Simulation summary

- Ta6C2N (space group #149), (0001) in-plane biaxial strain of -1.5%: MACE-MPA-0 (machine-learned potential) E(ε) − E(0) 8.543 meV atom⁻¹, average in-plane stress (tensile positive) -6.692 GPa
- D022 TiAl3, (001) in-plane biaxial strain of +1.5%: MACE-MPA-0 (machine-learned potential) E(ε) − E(0) 5.812 meV atom⁻¹, average in-plane stress (tensile positive) 3.835 GPa